Computed values

HSE06 run on Ge in R3̄m (remark: doubtful: the k-mesh, or the interpolation on it, may be too coarse) finished: DOS near EF (about ±0.4 eV) = 0.306 states/eV per atom